DFT results

r²SCAN predicts that SrCuSi3 (I4mm) has a real dielectric function ε_1(633 nm) of 4.1 and an Im(ε) at 633 nm of 20. r²SCAN predicts that orthorhombic Tb2Tl (Pmmn, No. 59) has a real dielectric function ε_1(633 nm) of 0.56 and an Im(ε) at 633 nm of 17. r²SCAN predicts that BaMgGaAl2 (Imm2) has a real dielectric function ε_1(633 nm) of 2.3 and an Im(ε) at 633 nm of 23. r²SCAN gives monoclinic Mg2Cu3Ga2 (C2/m, No. 12) a real dielectric function ε_1(633 nm) of -13 and an Im(ε) at 633 nm of 30. r²SCAN predicts that orthorhombic CaIr2B2 (Fddd, No. 70) has a real dielectric function ε_1(633 nm) of 7.4 and an Im(ε) at 633 nm of 12. r²SCAN gives hexagonal Sc6RuGe2 (P-62m, No. 189) a real dielectric function ε_1(633 nm) of 7.8 and an Im(ε) at 633 nm of 12. r²SCAN predicts that monoclinic PdPtBi (C2/m, No. 12) has a real dielectric function ε_1(633 nm) of -10 and an Im(ε) at 633 nm of 21. r²SCAN gives cubic tin monophosphide a real dielectric function ε_1(633 nm) of 17 and an Im(ε) at 633 nm of 38. r²SCAN predicts that hexagonal Sc3IrPd2Al3 (P-62m, No. 189) has a real dielectric function ε_1(633 nm) of -2.4 and an Im(ε) at 633 nm of 19. r²SCAN gives Li2Mg2NiRhIn2 (P-4m2) a real dielectric function ε_1(633 nm) of -8.3 and an Im(ε) at 633 nm of 9.7. r²SCAN gives cubic Sc3MgN (Pm-3m, No. 221) a real dielectric function ε_1(633 nm) of 5.1 and an Im(ε) at 633 nm of 15. r²SCAN predicts that SrAg2As2 (P4/nmm) has a real dielectric function ε_1(633 nm) of 6.1 and an Im(ε) at 633 nm of 4.5. r²SCAN gives Zr2CuSi2 (C2/m) a real dielectric function ε_1(633 nm) of 5.4 and an Im(ε) at 633 nm of 20. r²SCAN predicts that Y3Ni4Ge2Si2 (Immm) has a real dielectric function ε_1(633 nm) of 6.8 and an Im(ε) at 633 nm of 17. r2SCAN+rVV10 predicts that WMo2Te2S4 (P3m1) has a real dielectric function ε_1(633 nm) of 16 and an Im(ε) at 633 nm of 9.0. r²SCAN predicts that CaMgPt2Al2 (P-3m1) has a real dielectric function ε_1(633 nm) of -6.2 and an Im(ε) at 633 nm of 13.